Calculated properties

r2SCAN meta-GGA gives Co3Ni [Pm-3m] (under 8 GPa) (remark: doubtful: it includes the strain energy of another functional's geometry) a H − H(P-6m2) of -8.66 meV atom⁻¹.